Simulation summary

## α-cristobalite SiO2(101) with a surface Si–CH3 density of 4.9 nm⁻²
PBEsol ΔSCF on r2SCAN+rVV10 geometries results
remark: its lab check passed, but had no case like this
core-level Si 2p3/2 binding energy (interior line, about 4 Å deep, from the vacuum level, calibrated to one measured line): 107.22 eV
core-level O 1s binding energy (interior line, about 4 Å deep, from the vacuum level, calibrated to one measured line): 536.80 eV

## gas-phase reaction WOF4 + NH3 → WOF3(NH2) + HF
CCSD(T)//PBE0-D3(BJ) results
remark: not checked against measurements
reaction enthalpy at 298 K: 51.8 kJ/mol

## a bilayer of WSSe (Se-W-S from the bottom) on MoSSe (Se-Mo-S from the bottom) sliding from AbA BaB to AbA CbC stacking, sites lettered from the bottom, anions in capitals, strained to a common lattice
rev-vdW-DF2 results
remark: not checked against measurements
lattice constant: 3.231 Å
change in the electrostatic potential step (vacuum above minus below): 18.3 mV
switchable 2D polarization (half the magnitude of the change in the vertical dipole per area): 0.081 pC/m

## gallium nitride (GaN) in P6_3mc, no. 186, substitutional Sn solute on the N site at the (0001) deformation fault (I2), in the q = -1 charge state
HSE06 on r2SCAN geometries results
remark: not checked against measurements
segregation energy (on the site nearest the fault plane, negative if bound, from the side of the polar fault on which the guest's energy is lower): -0.083 eV

## amorphous Ga2O3, O atom (bonded to 3 Ga; 3.43 Å from the defect) at an O vacancy (charge +2; the missing O was bonded to 3 Ga; nearest metals Ga at 2.6 Å, Ga at 2.8 Å, Ga at 2.8 Å, Ga at 3.0 Å and Ga at 3.2 Å)
r²SCAN results
remark: such values missed their lab check; a learned potential made the glass
quadrupole coupling C_Q of ¹⁷O: 5.70 MHz
field-gradient asymmetry η: 0.63

## amorphous In-Ga-Zn oxide (In:Ga:Zn = 4:2:3), In atom (neighbours O at 2.09, 2.11, 2.15, 2.17 and 2.23 Å; nearest metal Ga at 3.09 Å; 3.63 Å from the defect) at interstitial H (charge 0; as H on metal; nearest metals Zn at 1.7 Å, In at 2.4 Å, Zn at 3.0 Å, In at 3.2 Å and Zn at 3.2 Å)
LAK on r2SCAN geometries results
remark: a learned potential made the glass; the structure isn't a minimum in HSE06; this form is never the stable one in HSE06
net s spin on the atom (in its PAW sphere): -0.002 electrons
net p spin on the atom (in its PAW sphere): -0.001 electrons
net d spin on the atom (in its PAW sphere): 0.001 electrons

## deposition reaction Ni(PF3)4 + 2 SiCl4 + 4 H2 → NiSi2 + 4 PF3 + 8 HCl (solid NiSi2, all other species gaseous)
rev-vdW-DF2 results
remark: this method missed its lab check, putting depositions too far uphill
electronic reaction energy: 6.78 eV
reaction free energy with each gas at 1 bar (200 °C): 2.69 eV
reaction free energy with each gas at 1 bar (300 °C): 1.89 eV
reaction free energy with each gas at 1 bar (400 °C): 1.10 eV

## SiC in P63mc, slip by 1/3[2-1-10] on (0001), in the shuffle set
r²SCAN results
remark: not checked against measurements
unstable stacking fault energy (relaxed only along the normal): 4259 mJ/m²
fraction of the slip at the energy's maximum (relaxed only along the normal): 0.5
greatest restoring stress (relaxed only along the normal): 44.65 GPa

## amorphous Al2SiO5, one H2O molecule, at one cell's bottleneck, centred 1.8 Å from the nearest atom of the undisturbed glass, closest contact H to O 1.56 Å, at the transition state
r2SCAN+rVV10 results
remark: a learned potential made the glass; bonds of the glass change; for the intact gas, which may also react with the glass
Bader charge of the molecule: -0.04 e
longest bond length in the molecule: 0.985 Å
largest displacement of an atom of the glass: 0.76 Å
strain energy of the glass: 1.43 eV
strain energy that stays once the gas is removed: 0.15 eV

## N2H4* → NH2NH* + H* on Ir(111) at a MeCp precoverage of 1.9 nm⁻², slab area 1.61 × 10⁻¹⁴ cm² per cell
rev-vdW-DF2 results
N-H distance in the transition state (breaking bond): 1.42 Å
magnitude of the transition state's imaginary frequency (rigid slab): 1132 cm-1
net Bader charge on the adsorbate in the transition state: 0.01 e
zero-point correction to the forward barrier: -0.20 eV

## Co impurity at the hcp Ru (11-21)[1-100] symmetric tilt GB, occupying Ru lattice sites, 4.77 solutes per nm²
PBEsol + Landauer transport results
remark: the same calculation in r2SCAN missed its lab check on pure metals' clean boundaries; what a magnetic solute adds depends strongly on the functional; the functionals differ on the solute's moment; may not be converged
specific resistance of one spin channel alone (spin up): 0.873 fΩ m²
specific resistance of one spin channel alone (spin down): 0.846 fΩ m²

## SrTl in Pm-3m, no. 221
PBEsol + Boltzmann transport with electron-phonon scattering results
remark: the same calculation in r2SCAN missed its lab check on Hall coefficients for a constant mean free path; the phonons aren't converged
ordinary weak-field Hall coefficient at 295 K (negative if electron-like): 1.39 ×10⁻¹⁰ m³/C
phonon-limited Hall mobility at 295 K: 4.6 cm²/(V s)